Computed values

PdFeP (P4/nmm, tetragonal), S at the P position, 1 of 8 replaced | PBEsol+DMFT | largest persistent d-electron local moment in the paramagnet: 0.437 μB | max. instantaneous d moment: 1.706 μB
PtGdSi (110) surface (I4$_1$md, tetragonal), 7.2 Å slab | HISS | mean density of states in a window of roughly ±0.2 eV centred on E$_F$: 0.394 states/eV per atom | spin polarization around the Fermi energy: 17.42 % | largest atomic spin magnetic moment: 7.144 μB